First-principles data

ordered K0.5Na0.5AlSiO4 (P1, No. 1) | r2SCAN | high-frequency dielectric constant 2.37 | lowest optical phonon frequency 53 cm-1 | maximum phonon frequency ω_max at Γ (with NAC) 1108 cm-1 | Pekar factor 1/ε∞ − 1/ε_0 0.277
antifluorite dirubidium telluride | r2SCAN+rVV10 | maximum eigenvalue of the hole effective-mass tensor 8.60 mₑ | energy separation between the highest and second-highest valence bands at the VBM k-point 0.00 eV | minimum CB to CB+1 separation ΔE_min around the CBM 2.44 eV | minimum energy spacing between the highest and second-highest valence bands near the band edge 0.00 eV